Q: What does HSE06 give for orthorhombic Cs₂SnBrI₃ in Immm, orthorhombic?
A: The volume is 50.8 Å3/atom.

Q: What does r2SCAN give for cubic SrNi₃O₄ in Pm3̄n, cubic?
A: The volume is 10.6 Å3/atom.

Task: estimate the r2SCAN result for a neutral missing Ag atom (site 2 of 4) in monoclinic Ag₅Cu₃ in Cm, monoclinic (32 atoms per supercell).
Answer: N(E) within ~0.4 eV of EF 0.273 states/eV per atom

Q: What does r2SCAN+D3(BJ) give for a neutral missing Se atom (site 4 of 4) in trigonal In₈Te₃Se₄S in P3m1, trigonal (48 atoms per supercell)?
A: The mean radial shift ⟨Δr⟩ of the defect's first neighbours (negative if inward) is -0.441 Å and the max. displacement of host atoms is 0.442 Å.

Task: estimate the HSE06 result for a neutral missing Sb atom (4-fold site) in tetragonal Sr₂MgPd₄Sb₃ in P4̄m2, tetragonal (30 atoms per supercell) (remark: doubtful: the cell's symmetry or starting geometry may have kept it from a lower structure).
Answer: N(E) within ~0.4 eV of EF 0.405 states/eV per atom

Task: estimate the rVV10 result for SnSbAs2 in R3m (remark: doubtful: the average over energy may be far from the value at the Fermi level itself, and can even change the other way).
Answer: N(E) within ~0.4 eV of EF 0.472 states/eV per atom

Task: estimate the HSE06 result for hexagonal SrAl₂P₂ in P6₃/mmc, hexagonal.
Answer: theoretical widest band gap in the vicinity of the Fermi level 0.682 eV and theoretical gap between the highest occupied and lowest unoccupied levels 0.682 eV

Task: estimate the HSE06 result for Cd substituting for Zn in ZnGeO3 in Pnma (1 in 8).
Answer: theoretical widest band gap in the vicinity of the Fermi level 3.770 eV and theoretical gap between the highest occupied and lowest unoccupied levels 3.770 eV

Task: estimate the HSE06 result for a (110)-oriented tetragonal Fe₄Ir surface in I4/m, tetragonal (d_slab = 9.1 Å).
Answer: theoretical bandgap 0.00 eV

Task: estimate the HSE06 result for the (010) surface of Ba4Ag2N in P21/m (3.8 Å film) (remark: doubtful: it includes the strain energy of another functional's geometry).
Answer: surface formation energy 0.32 J/m2

Task: estimate the r2SCAN result for a neutral As interstitial in triclinic In₃GaAs₃Sb in P1, triclinic (32-atom supercell, elemental reference states).
Answer: formation energy E_f 1.86 eV

Q: What does PET-OMat-S (machine-learned potential) give for tetragonal FeCoPd₄ in P4/mmm, tetragonal (remark: without LO-TO splitting)?
A: The top zone-centre optical mode is 243 cm-1.

Q: What does PBEsol give for cubic CaPb₃ in Pm3̄m, cubic (remark: doubtful)?
A: The N(E) within ~0.4 eV of EF is 0.475 states/eV per atom.

Task: estimate the PBEsol result for trigonal Ba₃Al₂SnO₉ in P3̄m1, trigonal.
Answer: volume 12.5 Å3/atom

Task: estimate the PBEsol result for Ru substituting for Zn in stannite Cu2ZnSiTe4 in I-42m (1 in 5) (remark: doubtful: the moment doesn't fit the electron count, so bands are partly filled on this k-mesh).
Answer: total magnetic moment per cell 1.231 Bohr magnetons and maximum site-projected spin moment 0.560 Bohr magnetons

Q: What does r2SCAN give for a Bi-for-Hf substitution in orthorhombic calcium hafnium sulfide in Pnma, orthorhombic (1 in every 8 substituted)?
A: The a is 7.038 Å, the unit-cell parameter b is 9.610 Å, the unit-cell parameter c is 6.570 Å, the doped-site bond distance d_avg, averaged over the 6 nearest neighbours is 2.691 Å and the relative change in volume per atom is 1.643 %.

Q: What does PET-OMat-S (machine-learned potential) give for a Ti-for-Zr substitution (site 4 of 4) in trigonal Zr₅Te₆ in P3̄m1, trigonal (1 in every 15 substituted)?
A: The substitution energy is 0.53 eV.

Q: What does SevenNet-0 (machine-learned potential) give for a neutral missing S atom (site 1 of 3) in triclinic W₃MoS₃Te₅ in P1, triclinic (24-atom supercell, elemental reference states) (remark: doubtful: it includes the strain energy of another functional's geometry)?
A: The formation energy E_f is 2.77 eV.

Task: estimate the LDA result for a (010)-oriented orthorhombic BiAsS₃ surface in Pnma, orthorhombic (d_slab = 7.5 Å).
Answer: theoretical bandgap 0.79 eV

Task: estimate the PBEsol result for a (010)-oriented orthorhombic In₂Te surface in Cmcm, orthorhombic (d_slab = 12.9 Å).
Answer: workfunction 4.42 eV

Task: estimate the PBEsol result for a (101̄0)-oriented hexagonal Mg₂Cu₃P surface in P6₃/mmc, hexagonal (d_slab = 8.6 Å).
Answer: surface formation energy 1.21 J/m2

Task: estimate the SG4 result for a neutral missing Pt atom in tetragonal La₂YPt₂ in P4/mbm, tetragonal (30 atoms per supercell).
Answer: N(E) within ~0.4 eV of EF 1.027 states/eV per atom

Q: What does PBEsol give for a (110)-oriented tetragonal Rb₄HfTe₄ surface in I4̄2m, tetragonal (d_slab = 10.5 Å)?
A: The theoretical bandgap is 2.30 eV.

Q: What does AM05 give for the (100) surface of Cu2SnS3 in Cmc21 (11.4 Å film)?
A: The EA is 4.48 eV.

Task: estimate the rev-vdW-DF2 result for an isolated sheet of monoclinic WMoSSe₃ in P2₁/m, monoclinic (thickness 1 layer).
Answer: ΔEf -0.64 eV atom⁻¹

Task: estimate the AM05 result for Bi2SiO5 in Cmc21.
Answer: hole effective mass (harmonic mean over directions) 1.295 mₑ

Q: What does PBEsol give for In4HfSn2O12 in P1?
A: The ΔEf is -2.00 eV atom⁻¹.

Q: What does r2SCAN give for the (010) surface of La3Mn2N5 in Immm (5.6 Å film) (remark: not the ground state)?
A: The N(E) within ~0.2 eV of EF is 0.325 states/eV per atom, the spin polarization near the Fermi level is 48.41 % and the maximum site-projected spin moment is 2.947 Bohr magnetons.

Q: What does GAM give for tetragonal WFe₃Si₂ in P4/mmm, tetragonal?
A: The theoretical bandgap is 0.00 eV.

Task: estimate the HSE06 result for a (112̄0)-oriented rhombohedral Cd₅SSeTe₃ surface in R3m, rhombohedral (d_slab = 8.9 Å).
Answer: theoretical direct gap Eg,dir 2.182 eV

Q: What does HISS give for monoclinic HfTi₄C₅ in C2/m, monoclinic?
A: The N(E) within ~0.2 eV of EF is 0.084 states/eV per atom.

Q: What does r2SCAN give for a Be-for-Cu substitution in 3R-LaCuO₂ (dopant: Be, 25%) (remark: doubtful: the moment doesn't fit the electron count, so bands are partly filled on this k-mesh)?
A: The theoretical widest band gap in the vicinity of the Fermi level is 2.288 eV and the theoretical gap between the highest occupied and lowest unoccupied levels is 0.000 eV.